Q: What does r2SCAN meta-GGA give for ZrTiTa2V4Ge4 [Pmm2] (1 + 1 superlattice)?
A: The mean distance from Zr to its 5 nearest neighbours is 2.719 Å.